First-principles data

Compound, Symmetry, Case, Method, Remark, Result
PdFe2Te4, "C2/m, No. 12", parallel spins, SOGGA11, -, largest atomic spin magnetic moment 0.944 μ_B
Mg3CdHfO6, R3m, -, MS-B86bl, doubtful: it includes the strain energy of another functional's geometry, enthalpy of formation -2.1 eV/atom
PbSnMgSe3, "I4mm, No. 107", -, DFT (r2SCAN), -, theoretical density 6.136 g/cm³; nearest-neighbor distance averaged over all atoms 2.738 Å; lattice parameter a 4.226 Å; lattice constant c 17.79 Å; average nearest-neighbor distance at the 2-coordinate Mg site 2.658 Å
Ti2ZrMoTe8, "P2/m, No. 10", -, DFT (LDA), -, net magnetization 0.0 Bohr magnetons per atom